Within DFT-r2SCAN, Sc$_{5}$C (space group R$\bar{3}$m) is found to have a density of 3.02 g/cm³, an energy above competing phases of 38 meV/atom, a cohesive energy of 4.88 eV/atom and a states at Fermi level of 0.72 per eV per atom.

bismuth disulfide (BiS$_{2}$) (space group C2/m) was studied in r²SCAN+D4, where its density equals 6.24 g/cm³ and its energy above competing phases equals 12 meV/atom.